Computed values

Q: What does GGA-PBEsol give for the (010) surface of GeSi5 in P21/m (5.8 Å film, hydrogen-capped)?
A: The calculated bandgap energy is 1.40 eV.

Task: estimate the r²SCAN result for the (001) surface of Ti6CN3 in P21/m (8.3 Å film).
Answer: electronic density of states near the Fermi level (within about 0.2 eV) 0.610 states/eV per atom

Q: What does GGA-PBEsol give for BaFeIO6 in P312 (remark: not the ground state)?
A: The atomic volume is 15.0 Å³ per atom.

Task: estimate the HSE06+D3 result for a nanosheet of Se2Te in C2 (3-layer).
Answer: CBM effective mass 0.64 mₑ

Task: estimate the BEEF-vdW result for Mg incorporated on the In sublattice (site 2 of 2) in CaIn2SnTe4 in P2/m (1 of 8 replaced).
Answer: electronic density of states near the Fermi level (within about 0.4 eV) 0.425 states/eV per atom

Task: estimate the HSE result for the (110) surface of NiCuTe in F-43m (6.1 Å film) (remark: doubtful: it includes the strain energy of another functional's geometry).
Answer: surface energy γ 0.82 J m-2

Task: estimate the PET-MAD-S 1.6 (machine-learned potential) result for the (010) facet of Ag3F2S in Immm (9.8-Å-thick slab).
Answer: surface energy γ 0.43 J m-2

Task: estimate the r²SCAN result for Ti5Tl3 in Cmmm.
Answer: net spin moment 0.15 μ_B/atom